Computed values

According to DFT-PBE, ZrWN2 (No. 166) has a mass density of 11.36 g/cm³, an average nearest-neighbor distance of 2.214 Å, a lattice parameter along the a axis of 3.184 Å, a cell length c of 15.14 Å and an average nearest-neighbor distance at the 6-coordinate W site of 2.199 Å.

At the DFT-PBE level, Au4N3Cl3 (No. 5) shows a mass density of 7.934 g/cm³, an average nearest-neighbor distance of 2.138 Å, a lattice parameter along the a axis of 11.56 Å, a lattice parameter b of 5.139 Å, a cell length c of 8.149 Å and an angle β between the conventional lattice vectors a and c of 126.0 °.

At the r2SCAN+rVV10 level, PbSiCSn (No. 160) shows a mass density of 7.320 g/cm³, an average nearest-neighbor distance of 2.224 Å, a lattice parameter along the a axis of 3.288 Å, a cell length c of 53.23 Å and an average first-shell bond length around the Pb site of 3.145 Å.

According to DFT-PBE, TaWCo4 (No. 216) (spins alternating (001) planes) has a mass density of 13.43 g/cm³ and an average nearest-neighbor distance of 2.491 Å.

According to DFT-PBE, Te3MoO12 (R-3) has a mass density of 5.460 g/cm³, an average nearest-neighbor distance of 1.926 Å, a lattice parameter along the a axis of 10.49 Å, a cell length c of 6.426 Å and an average nearest-neighbor distance at the 6-coordinate Te site of 1.941 Å.

At the DFT-PBE level, K2OsMoO6 (No. 123) shows a mass density of 6.288 g/cm³, an average nearest-neighbor distance of 2.113 Å, a lattice parameter along the a axis of 3.935 Å, a cell length c of 7.853 Å and an average nearest-neighbor distance at the 6-coordinate Os site of 1.981 Å.

At the rev-vdW-DF2 level, MoSeTe (C2/m) shows a mass density of 7.323 g/cm³ and an average nearest-neighbor distance of 2.611 Å.

According to DFT-PBE, Hf2TiVS8 (No. 6) has a mass density of 4.409 g/cm³, an average nearest-neighbor distance of 2.355 Å, a lattice parameter along the a axis of 4.991 Å, a lattice parameter b of 4.913 Å, a cell length c of 10.94 Å and an angle β between the conventional lattice vectors a and c of 90.39 °.